First-principles data

According to DFT (r2SCAN), NdAu2Si2 [I4/mmm] has an interband ε_2 at 3 eV of 18 and an interband ε_2 at 5 eV of 6.6.
According to DFT (r2SCAN), ZrPd12Al3 [P4/mmm] has an interband ε_2 at 3 eV of 13 and an interband ε_2 at 5 eV of 6.6.